Within DD-PBE0 on HSE06 geometries, a defect pair of Ge incorporated on the Al sublattice and Cl incorporated on the O sublattice in α-Al2O3 in R-3c, No. 167 (charge +1, spin 1/2, about C1 symmetry, nucleus: Al with 5 O at 1.77 to 2.02 Å and 1 Cl at 2.12 Å, 4.07 Å from the atom with the most spin) (remark: this charge is never the stable one; the isotropic part lacks core polarization) is found to have an isotropic component of the aluminum-27 hyperfine interaction of 5.23 MHz and a b(²⁷Al) = (A∥ − A_iso)/2 of 0.59 MHz.

A defect pair of a N monovacancy and Zr incorporated on the Al sublattice in wurtzite AlN in P63mc, No. 186 (charge 0, spin 1, about Cs symmetry, nucleus: Al with 4 N at 1.87 to 1.90 Å, 5.31 Å from the atom with the most spin, mean of 2 alike) was studied in r2SCAN on HSE06 geometries (remark: rough, as it's sensitive to the k-mesh; the isotropic part lacks core polarization), where its isotropic component of the aluminum-27 hyperfine interaction equals 7.30 MHz and its b(²⁷Al) = (A∥ − A_iso)/2 equals 0.92 MHz.